Simulation summary

Q: What does LDA give for Nb-substituted perovskite KTaO₃ (4 Nb on Ta sites per 8 formula units) (one quasi-random structure, cell and atomic positions fully optimized) (remark: not checked against measurements)?
A: The total energy relative to the perovskite end members (0.5 KTaO₃ + 0.5 KNbO₃) is 4.1 meV per formula unit.